DFT results

r²SCAN+rVV10 predicts that a β-Ga2O3(100) slab in vacuum (6 cation layers, bulk space group C2/m) (indexed on a 12.2 × 3.0 × 5.8 Å cell, 2×1 cell, with 2 × (O replaced by 2 F) on each face per 35 Å² cell) (remark: not checked against measurements) has a tensile surface stress along the 6.08 Å in-plane lattice vector (compression negative) of -3.08 N/m, a surface stress in the in-plane direction orthogonal to the 6.08 Å edge of the surface cell (positive values tensile) of -4.78 N/m and a shear surface stress abs(f12) (axis 1 along the 6.08 Å lattice vector) of 0.00 N/m. r²SCAN+rVV10 gives a free-standing (11-20) film of 5 cation layers cut from hexagonal (P-3m1) La2O3 (indexed on a 3.9 × 3.9 × 6.1 Å cell, bare) (remark: not checked against measurements) a tensile surface stress along the 6.08 Å in-plane lattice vector (compression negative) of -0.34 N/m, a surface stress in the in-plane direction orthogonal to the 6.08 Å edge of the surface cell (positive values tensile) of 1.50 N/m and a shear surface stress abs(f12) (axis 1 along the 6.08 Å lattice vector) of 1.06 N/m.